At the PBEsol ΔSCF on r2SCAN+rVV10 geometries level, a surface Al atom (bonded to 5 O, and to O of the adsorbate; 0.9 Å below the adsorbate-free surface's top heavy atom) beside the adsorbed product of the step OH* + CF3COOH → O2CCF3* + H2O on hydroxylated α-Al2O3(0001), with 15.3 bridging OH per nm² (coverage 0.73 per nm²) (remark: its lab check passed, but had no case like this; its calibration, in a metal, may not carry over; the product may have lower forms) shows an Al 2p3/2 binding energy (referenced to the vacuum level of the adsorbate-free surface, calibrated to one measured line) of 77.53 eV.